[r2SCAN+rVV10] C6H12N4O6 (space group P21/c): mean Bader basin volume (C) = 6.6 Å³, mean Bader basin volume (H) = 3.3 Å³, mean Bader basin volume (O) = 16.0 Å³, mean Bader basin volume (N) = 18.0 Å³